DFT results

trigonal BeZn3Te4 (P3m1), Ag dopant on a Be site, 1 out of 4; SevenNet-0 (machine-learned potential); substitutional energy 0.4 eV
SnGe8Si3 (P1), Ga substituting for Ge (site 6 of 8), 1 in 16; r2SCAN+rVV10; substitutional energy 0.2 eV
hcp silver (P6_3/mmc), substitutional Pd atom (Pd_Ag), 1-in-36 replacement; MACE-MPA-0 (machine-learned potential); substitutional energy -0.2 eV
Y8Ge3TeSe4 (R-3m), S at the Se position (S_Se) (site 1 of 2), 1-in-8 replacement; LDA (remark: doubtful: it includes the strain energy of another functional's geometry); substitutional energy -0.7 eV
L10 VIr (P4/mmm), Al at the Ir position (Al_Ir), 1-in-16 replacement; r²SCAN; substitutional energy -0.1 eV
wolframite indium niobate, Sr at the Nb position (Sr_Nb), 1-in-4 replacement; r2SCAN+D3(BJ)-ATM; substitutional energy 8.6 eV
BiIO4 (Pca2_1), Se at the O position (Se_O) (site 2 of 4), 1-in-16 replacement; OFR2 (remark: doubtful: it includes the strain energy of another functional's geometry); substitutional energy 2.7 eV
SnSb4Se7 (P2_1/m), In at the Sn position (In_Sn), 1-in-4 replacement; rVV10; substitutional energy 0.5 eV
CaIn2O4 (Cmcm), P substituting for O (next to 2 Ca and 3 In), 1 in 16; SevenNet-0 (machine-learned potential); substitutional energy 5.2 eV
ZrSnS2Se2 (P-3m1), Sb at the Sn position (Sb_Sn), 1-in-4 replacement; r2SCAN+D3(BJ); substitutional energy 1.2 eV
Hf3Zr3CN3 (Cm), Ta at the Hf position (Ta_Hf) (next to 3 N), 1-in-9 replacement; MACE-MPA-0 (machine-learned potential); substitutional energy 0.8 eV
Ga2NP (P1), Se at the P position (Se_P) (site 2 of 2), 1-in-8 replacement; r2SCAN+D4 (remark: doubtful: it includes the strain energy of another functional's geometry); substitutional energy 0.6 eV